1. CuPd5Mg6 in Immm: r2SCAN Pd 4d orbital occupancy per atom 9.7, occupied Pd 4d band center relative to the Fermi level -3.22 eV, Cu 3d orbital occupancy per atom 9.9, occupied Cu 3d band center relative to the Fermi level -3.08 eV